First-principles data

GGA-PBE gives the (110) surface of thortveitite-type In2Ge2O7 (space group C2/m) (5.3 Å film) an electron affinity χ of 5.9 eV.

MACE-MPA-0 (machine-learned potential) predicts that an ultrathin sheet of IrRhAs2I2 (remark: doubtful: the cell and its end members may not have kept one structure) has a ΔE_mix vs. isostructural 2D RhAsI and 2D IrAsI of -3.789 meV per atom.

Experimentally, BaTaS3 (P63/mmc) has a = 6.826, c = 5.776 Å (2H-BaNiO3 type) and a density of 5.8 g/cm³ (hexagonal, BaVS3 type). GGA-PBEsol gives BaTaS3 (space group P63/mmc) a unit-cell parameter a of 6.805 angstrom, a unit-cell parameter c of 5.648 angstrom, a ρ_calc of 6.077 g cm⁻³, a mean nearest-neighbor separation of 2.659 angstrom and a separation of the closest pair of atoms of 2.473 angstrom.

TPSS predicts that hafnium incorporated on the titanium sublattice (HfTi) in titanium monosilicide (TiSi) (space group Cmmm, No. 65) (with 12.5% hafnium) has an electronic density of states near the Fermi level (within about 0.4 eV) of 0.586 states/eV per atom.

LDA gives an ultrathin sheet of antimony selenide (Sb2Se3) (space group Pnma, No. 62) (1L nanosheet) (remark: doubtful: it includes the strain energy of another functional's geometry) a formation energy of -0.2 eV atom⁻¹.

GGA-PBEsol gives a neutral Zn vacancy in InGaZnO4 (space group R3m) (28-atom cell) an average outward relaxation of the first-neighbor shell around the defect of 0.155 angstrom and a maximum atomic displacement in the host lattice of 0.181 angstrom.

GGA-PBE predicts that the (100) surface plane of GaAl2 (space group C2/m, No. 12) (7.0 Å thick layer) (remark: doubtful: it includes the strain energy of another functional's geometry) has a surface energy of 0.6 J m⁻².

GGA-PBEsol predicts that a neutral interstitial nitrogen atom (N_{i}) in Ti3TaAl8 (space group Cm, No. 8) (supercell size: 24 atoms, reference: pure elements) has a formation energy of -1.3 eV.

LDA predicts that Fe2Te3Se (space group Pm) has a formation energy of -0.2 eV atom⁻¹.

r²SCAN gives the (001) surface of MoAlB MAB phase (space group Cmcm) (6.2 Å film) an electronic density of states near the Fermi level (within about 0.2 eV) of 0.658 states/eV per atom.

GGA-PBE gives the (110) surface plane of VCoCuAl (space group P4mm, No. 99) (7.8 Å thick layer) a magnetic moment per atom of 0.0 μB/atom.

r²SCAN predicts that TaNbC2 (space group R-3m, No. 166) has an electronic density of states near the Fermi level (within about 0.2 eV) of 0.320 states/eV per atom and an avg. Fermi velocity vF of 8.003 10⁵ m/s.